formula & symmetry & case & functional & remark & result \\
\hline
CoAl4 & I4/mmm & - & rSCAN & - & DOS within ~0.2 eV of E$_{F}$ 0.393 states/eV per atom \\
GaAl2BN4 & I-4 & - & PET-MAD-S 1.6 (machine-learned potential) & - & Voigt–Reuss–Hill shear modulus 152.8 GPa; Hill Young's modulus E$_{H}$ 373.8 GPa; elastic stiffness coefficient c$_{11}$ 361.8 GPa; elastic stiffness coefficient c$_{12}$ 154.5 GPa; elastic stiffness coefficient c$_{13}$ 163.7 GPa; elastic stiffness coefficient c$_{33}$ 339.6 GPa \\
SnH3Cl & Cmc21 & at 4 GPa & vdW-DF-cx & without LO-TO splitting & maximum zone-center phonon frequency (no LO-TO splitting) 1981 1/cm \\
BiO$_{8}$SbSc$_{2}$ & Cmmm, no. 65 & - & mBJ & - & computed energy band gap 1.78 eV \\
NbPt$_{2}$S$_{3}$Se$_{3}$ & Cm, no. 8 & - & r2SCAN+D3(BJ) & - & mean distance d$_{avg}$ of the 6 nearest atoms from the Nb site 2.565 Å \\
Zr3Ti5N4 & Imm2 & - & DFT (r2SCAN) & - & DOS within ~0.4 eV of E$_{F}$ 0.490 states/eV per atom; highest Γ-point phonon frequency of the simulation cell 596.1 1/cm; mixing energy relative to Zr$_{2}$N and Ti$_{2}$N in the P42/mnm structure 46.57 meV/atom \\
HfO$_{6}$SiZn$_{2}$ & R3, no. 146 & - & r2SCAN+D3(BJ)-ATM & - & hole conductivity effective mass (directional harmonic mean) 3.008 m₀ \\
ordered CdSe$_{0.75}$Te$_{0.25}$ & Pmm2, no. 25 & - & DFT (PBEsol) & - & lowest zone-center optical phonon frequency (negative if imaginary) 33.56 1/cm; average κ$_{L}$ at room temperature 4.740 W/mK; direction-averaged lattice contribution to the thermal conductivity at room temperature with every element isotopically pure 4.803 W/mK \\